DFT results

r²SCAN predicts that Sr2Au4ZnGa3 intermetallic (space group P-4m2) has a reflectance (λ = 450 nm) of 69 %, a reflectance (λ = 550 nm) of 70 %, a reflectance (λ = 633 nm) of 67 % and a reflectance (λ = 650 nm) of 66 %. r²SCAN gives Ni2PtCu intermetallic (space group I-4m2) a reflectance (λ = 450 nm) of 62 %, a reflectance (λ = 550 nm) of 67 %, a reflectance (λ = 633 nm) of 69 % and a reflectance (λ = 650 nm) of 69 %. r²SCAN gives MgAg5Ga2 intermetallic (space group I4/mmm) a reflectance (λ = 450 nm) of 58 %, a reflectance (λ = 550 nm) of 80 %, a reflectance (λ = 633 nm) of 87 % and a reflectance (λ = 650 nm) of 88 %. r²SCAN predicts that RhSn (space group P6/mmm) has a reflectance (λ = 450 nm) of 47 %, a reflectance (λ = 550 nm) of 57 %, a reflectance (λ = 633 nm) of 64 % and a reflectance (λ = 650 nm) of 65 %. r²SCAN gives Ca2ScHfP4 (calcium scandium hafnium phosphide) (space group P2/m) a reflectance (λ = 450 nm) of 32 %, a reflectance (λ = 550 nm) of 36 %, a reflectance (λ = 633 nm) of 37 % and a reflectance (λ = 650 nm) of 37 %. r²SCAN predicts that Hf4NbC4 (hafnium niobium carbide) (space group I4/m) has a reflectance (λ = 450 nm) of 39 %, a reflectance (λ = 550 nm) of 45 %, a reflectance (λ = 633 nm) of 48 % and a reflectance (λ = 650 nm) of 47 %. r²SCAN gives GaTi8N4 (space group I4/m) a reflectance (λ = 450 nm) of 48 %, a reflectance (λ = 550 nm) of 50 %, a reflectance (λ = 633 nm) of 51 % and a reflectance (λ = 650 nm) of 51 %. r²SCAN predicts that Ce2PaO6 (space group Immm) has a reflectance (λ = 450 nm) of 19 %, a reflectance (λ = 550 nm) of 17 %, a reflectance (λ = 633 nm) of 16 % and a reflectance (λ = 650 nm) of 16 %. r2SCAN+rVV10 gives BaYBr4 (barium yttrium bromide) (space group C2/c) a reflectance (λ = 450 nm) of 9 %, a reflectance (λ = 550 nm) of 8 %, a reflectance (λ = 633 nm) of 12 % and a reflectance (λ = 650 nm) of 15 %. r²SCAN predicts that MoZn3 (space group Cmmm) has a reflectance (λ = 450 nm) of 51 %, a reflectance (λ = 550 nm) of 50 %, a reflectance (λ = 633 nm) of 52 % and a reflectance (λ = 650 nm) of 52 %. r²SCAN gives Rh2As (space group Fm-3m) a reflectance (λ = 450 nm) of 38 %, a reflectance (λ = 550 nm) of 50 %, a reflectance (λ = 633 nm) of 49 % and a reflectance (λ = 650 nm) of 49 %. r²SCAN gives MgTi2Ni3 intermetallic (space group P4/mmm) a reflectance (λ = 450 nm) of 48 %, a reflectance (λ = 550 nm) of 42 %, a reflectance (λ = 633 nm) of 41 % and a reflectance (λ = 650 nm) of 41 %. r²SCAN gives Nb4Co4Si7 (niobium cobalt silicide) (space group I4/mmm) a reflectance (λ = 450 nm) of 45 %, a reflectance (λ = 550 nm) of 48 %, a reflectance (λ = 633 nm) of 51 % and a reflectance (λ = 650 nm) of 51 %. r²SCAN predicts that CaPd2B (calcium palladium boride) (space group P6222) has a reflectance (λ = 450 nm) of 44 %, a reflectance (λ = 550 nm) of 57 %, a reflectance (λ = 633 nm) of 61 % and a reflectance (λ = 650 nm) of 61 %. r²SCAN gives Sc2PTe (space group R-3m) a reflectance (λ = 450 nm) of 32 %, a reflectance (λ = 550 nm) of 33 %, a reflectance (λ = 633 nm) of 35 % and a reflectance (λ = 650 nm) of 36 %. r²SCAN predicts that NbWIrPt intermetallic (space group Pmmm) has a reflectance (λ = 450 nm) of 59 %, a reflectance (λ = 550 nm) of 58 %, a reflectance (λ = 633 nm) of 59 % and a reflectance (λ = 650 nm) of 59 %. r²SCAN gives LuRh3C (lutetium rhodium carbide) (space group Pm-3m) a reflectance (λ = 450 nm) of 52 %, a reflectance (λ = 550 nm) of 56 %, a reflectance (λ = 633 nm) of 50 % and a reflectance (λ = 650 nm) of 49 %. r²SCAN gives ScGaSi (scandium gallium silicide) (space group Cmcm) a reflectance (λ = 450 nm) of 54 %, a reflectance (λ = 550 nm) of 58 %, a reflectance (λ = 633 nm) of 55 % and a reflectance (λ = 650 nm) of 55 %. r²SCAN predicts that AuAs2 (gold arsenide) (space group Pnnm) has a reflectance (λ = 450 nm) of 58 %, a reflectance (λ = 550 nm) of 57 %, a reflectance (λ = 633 nm) of 55 % and a reflectance (λ = 650 nm) of 55 %. r²SCAN predicts that CaNi6Al12 (space group R-3m) has a reflectance (λ = 450 nm) of 57 %, a reflectance (λ = 550 nm) of 60 %, a reflectance (λ = 633 nm) of 61 % and a reflectance (λ = 650 nm) of 61 %. r²SCAN gives Ru6Al5As (ruthenium aluminum arsenide) (space group Immm) a reflectance (λ = 450 nm) of 41 %, a reflectance (λ = 550 nm) of 33 %, a reflectance (λ = 633 nm) of 25 % and a reflectance (λ = 650 nm) of 24 %. r²SCAN predicts that Ta4Ru intermetallic (space group I4/m) has a reflectance (λ = 450 nm) of 55 %, a reflectance (λ = 550 nm) of 56 %, a reflectance (λ = 633 nm) of 59 % and a reflectance (λ = 650 nm) of 60 %. r²SCAN predicts that Ta4MoRh intermetallic (space group P4/mmm) has a reflectance (λ = 450 nm) of 54 %, a reflectance (λ = 550 nm) of 60 %, a reflectance (λ = 633 nm) of 64 % and a reflectance (λ = 650 nm) of 64 %. r²SCAN predicts that CaAu6Zn intermetallic (space group P4/mmm) has a reflectance (λ = 450 nm) of 51 %, a reflectance (λ = 550 nm) of 63 %, a reflectance (λ = 633 nm) of 73 % and a reflectance (λ = 650 nm) of 73 %.